Simulation summary

When Bi2TeS3 (P1) is calculated with PBEsol, the G_Hill is 7.91 GPa, the E_VRH is 21.12 GPa, the highest zone-center phonon frequency of the computed cell is 453.9 cm⁻¹, the Poisson's ratio (Hill) is 0.336, the speed of sound (longitudinal, polycrystalline) is 2.275 km/s and the isotropic aggregate VS is 1.131 km/s.
When ditantalum silicide (Ta2Si) (#140) ([100] axis strained by +2.4%, remaining dimensions unchanged) is calculated with HISS (remark: without LO-TO splitting), the ω_max(Γ) is 446 cm⁻¹.
We ran PET-OMAD-S (machine-learned potential) on CdGa4Bi4Se (#160) and found that its bulk modulus K is 42 GPa.
When As2Te2Se (#71) is calculated with HISS, the V/N is 25.8 Å3/atom.
We ran PET-OMAD-S (machine-learned potential) on Mg5ZnS2Te4 (P3m1) and found that its V/N is 28.6 Å3/atom.
We ran PBEsol on luzonite-type InGa3As4 and found that its minimum optical phonon frequency ω_min at the Γ point (imaginary modes negative) is 58.60 cm⁻¹, its direction-averaged lattice contribution to the thermal conductivity at room temperature is 20.57 W/mK and its direction-averaged lattice contribution to the thermal conductivity at room temperature with every element isotopically pure is 20.72 W/mK.
We ran PBEsol on TaMoCo4 (F-43m) and found that its V/N is 11.9 Å3/atom.
When AlBNP (#25) is calculated with r2SCAN (remark: without LO-TO splitting), the ω_max(Γ) is 799 cm⁻¹.
When Cs2GaCl5 (I4mm) (on the lattice of Cs2InCl5) is calculated with r2SCAN, the static εr is 5.7.
We ran PET-OMat-S (machine-learned potential) on PbSi4C5 (#44) and found that its bulk modulus K is 178 GPa.
When Zr2V3Ir (#166) is calculated with HSE06 (remark: without LO-TO splitting), the ω_max(Γ) is 351 cm⁻¹.
When CsRbOsO2F4 (#8) is calculated with HSE06, the computed lowest direct bandgap is 3.187 eV.
We ran r2SCAN on GaAl2N2P (P3m1) (-2.25% uniaxial strain along [11-20]) (remark: doubtful) and found that its directionally averaged bare plasma frequency is 1.805 eV and its ρ × λ (directional average) is 89.03 10⁻¹⁶ Ω m².
We ran BLYP on MgAu2Ga (#123) (remark: doubtful: it includes the strain energy of another functional's geometry) and found that its formation energy is -0.31 eV/atom.
We ran r2SCAN on Ga2Al2P3Sb (C2) (at 1.5 GPa) and found that its minimum optical phonon frequency ω_min at the Γ point (imaginary modes negative) is 96.04 cm⁻¹.
When ScPdCoGa (#216) is calculated with PBEsol (remark: not the ground state), the DOS near EF (about ±0.2 eV) is 0.576 states/eV per atom, the mean Fermi speed is 3.905 10⁵ m/s, the spin polarisation near the Fermi level is -1.47 %, the G_Hill is 42.87 GPa, the E_VRH is 117.2 GPa and the C11 is 171.5 GPa.
We ran r2SCAN on Ce2N2Te (P-3m1) and found that its minimum optical phonon frequency ω_min at the Γ point (imaginary modes negative) is 97.54 cm⁻¹.
We ran MS0 on Re2Al (#139) and found that its V/N is 14.0 Å3/atom.
We ran LDA on Hf2Zr2CN3 (#47) and found that its DOS near EF (about ±0.2 eV) is 0.305 states/eV per atom.
When Mg2HfZrN4 (P2/m) is calculated with r2SCAN, the V/N is 11.3 Å3/atom.
We ran HSE06 on MgCd4Te5 (#160) (uniaxial strain ε = +0.75% along [1-100]) and found that its computed lowest direct bandgap is 1.691 eV, its E_strained − E_unstrained is 0.251 meV/atom and its σ (uniaxial, tension positive) is 0.308 GPa.
When NaTlFe2Te4 (#5) is calculated with PET-OMat-S (machine-learned potential) (remark: doubtful: it relaxed to a cell whose proportions differ from the given one's by over 8%), the bulk modulus K is 12 GPa.
We ran PBEsol on PtPd2 (#63) ([001] axis strained by -4.5%, remaining dimensions unchanged) and found that its DOS near EF (about ±0.2 eV) is 1.753 states/eV per atom, its E_strained − E_unstrained is 28.52 meV/atom and its σ (uniaxial, tension positive) is -14.79 GPa.
When InPS (#11) is calculated with PET-OMat-S (machine-learned potential), the minimum optical phonon frequency ω_min at the Γ point (imaginary modes negative) is 33.93 cm⁻¹.